Computed values

Compound, Symmetry, Case, Functional, Remark, Result
SbS2, "C2/m, #12", "point defect V(S), Wyckoff position 4i (0.42, 0, 0.45), at the chemical potential limit that most favours the defect", r²SCAN+rVV10 with HSE06 band edges, -, formation energy at the VBM for charge state 0 0.39 eV; formation energy at the VBM for charge state -1 1.75 eV; formation energy at the VBM for charge state -2 2.72 eV
Na2Ca3B5O8(SO4)2(OH)2Cl, "C2/c, #15", "point defect V(O), 8f site at (0.22, 0.03, 0.39)", r²SCAN with HSE06 band edges, further charges may be stable, charge-state transition level (0/2+) referenced to the VBM 2.77 eV; charge-state transition level (0/2+) under the CBM 4.74 eV
CaLaFeSbO6, "P1, #1", "(100) surface plane, terminated by O over O, O and CaLaFeSb, from the bulk band edges", r²SCAN+U, -, conduction band minimum below the vacuum level 2.34 eV
GaAlSb2, R3m, interstitial Sb, r²SCAN+rVV10 with HSE06 band edges, -, charge-state transition level (0/+) referenced to the VBM 0.55 eV; charge-state transition level (0/+) under the CBM 0.50 eV; charge-state transition level (-/0) referenced to the VBM 0.59 eV; charge-state transition level (-/0) under the CBM 0.46 eV